Calculated properties

planar-constrained layered-hexagonal AlN:P (P on 8.33% of anion sites), Al48P4N44 cell at its equilibrium lattice parameters; PBEsol (remark: not checked against measurements); energy relative to the wurtzite phase: 316.6 meV per formula unit
layered hexagonal (held flat) AlN with Ga on 16.7% of the cation sites and Lu on 16.7% of the cation sites, stress-free, one quasi-random Al32Ga8Lu8N48 cell; r2SCAN+rVV10 (remark: not checked against measurements); energy relative to the wurtzite phase: 237.1 meV per formula unit
B1-phase AlN with In occupying 8.33% and Gd occupying 8.33% of cation sites, 0 GPa, Al40In4Gd4N48 quasirandom supercell, single configuration; r2SCAN+rVV10 (remark: this method missed its lab check); energy relative to the wurtzite phase: 440.8 meV per formula unit